First-principles data

substitutional Ni on Al sites at the Σ3 (112)[1-10] STGB in CsCl-structured RuAl, boundary loaded with 2.29 solute atoms per nm²
functional: LAK + Landauer transport
remark: the same calculation in r2SCAN missed its lab check on pure metals' clean boundaries; a lower, rearranged form isn't counted; may not be converged
ΔγGB (specific resistance change from the clean GB): 0.284 fΩ m²
resistance–area product (RA): 0.981 fΩ m²
mean electron reflection probability: 57.2 %
areal Landauer conductance: 0.5835 ×10¹⁵ S/m²

C interstitial at the 53° asymmetric GB (12 -10 -2 3)/(-4 -6 10 13) in hcp Ru, stability rank 117 (of 123 sites, from the most stable down) by ML interatomic potential, 0.77 solute atoms per nm² of area
functional: LAK + Landauer transport
remark: the same calculation in r2SCAN missed its lab check on pure metals' clean boundaries
ΔγGB (specific resistance change from the clean GB): 0.016 fΩ m²
resistance–area product (RA): 0.811 fΩ m²
mean grain-boundary reflection probability for electrons from the (12 -10 -2 3) grain: 52.7 %
mean grain-boundary reflection probability for electrons from the (-4 -6 10 13) grain: 59.8 %
areal Landauer conductance: 0.6942 ×10¹⁵ S/m²

P occupying Si sites at the (131) twin plane in C54 TiSi2, 2.74 solute atoms per nm², with a the shortest axis and c the longest
functional: LAK + Landauer transport
remark: the same calculation in r2SCAN missed its lab check on pure metals' clean boundaries; may not be converged
ΔγGB (specific resistance change from the clean GB): -0.030 fΩ m²
resistance–area product (RA): 1.88 fΩ m²
mean electron reflection probability: 54.1 %
areal Landauer conductance: 0.2882 ×10¹⁵ S/m²

bcc-Mo Σ19 (116)[1-10] symmetric tilt grain boundary containing C, at interstitial sites, 3.27 atoms nm⁻² of solute
functional: r2SCAN + Landauer transport
remark: this method missed its lab check on pure metals' clean boundaries; may not be converged
ΔγGB (specific resistance change from the clean GB): 0.039 fΩ m²
resistance–area product (RA): 0.890 fΩ m²
mean electron reflection probability: 52.5 %
areal Landauer conductance: 0.5893 ×10¹⁵ S/m²

Al solute at the fcc Cu Σ5 (001) twist boundary, substitutional solute on the Cu site, 3.13 atoms nm⁻²
functional: LAK + Landauer transport
remark: the same calculation in r2SCAN missed its lab check on pure metals' clean boundaries; may not be converged
ΔγGB (specific resistance change from the clean GB): 0.045 fΩ m²
resistance–area product (RA): 0.202 fΩ m²
mean electron reflection probability: 18.2 %
areal Landauer conductance: 0.9029 ×10¹⁵ S/m²

P at the Σ5 (210)[001] symmetric tilt grain boundary in fcc Ir, substitutional solute on the Ir site, 6.05 atoms nm⁻²
functional: r2SCAN + Landauer transport
remark: this method missed its lab check on pure metals' clean boundaries; the solute changed the boundary's structure; may not be converged
ΔγGB (specific resistance change from the clean GB): 0.387 fΩ m²
resistance–area product (RA): 0.843 fΩ m²
mean electron reflection probability: 63.4 %
areal Landauer conductance: 0.7517 ×10¹⁵ S/m²

substitutional Ru on Al sites at the Σ3 (112)[1-10] STGB in CsCl-structured NiAl, boundary loaded with 4.98 solute atoms per nm²
functional: r2SCAN + Landauer transport
remark: this method missed its lab check on pure metals' clean boundaries; a lower, rearranged form isn't counted; the solute changed the boundary's structure; may not be converged
ΔγGB (specific resistance change from the clean GB): 0.732 fΩ m²
resistance–area product (RA): 1.02 fΩ m²
mean electron reflection probability: 51.7 %
areal Landauer conductance: 0.5056 ×10¹⁵ S/m²

Cu at the Σ11 STGB (boundary plane (113), tilt axis [1-10]) in fcc Rh, substitutional solute on the Rh site, 8.35 atoms nm⁻²
functional: PBEsol + Landauer transport
remark: the same calculation in r2SCAN missed its lab check on pure metals' clean boundaries; may not be converged
ΔγGB (specific resistance change from the clean GB): 0.192 fΩ m²
resistance–area product (RA): 0.393 fΩ m²
mean electron reflection probability: 48.0 %
areal Landauer conductance: 1.220 ×10¹⁵ S/m²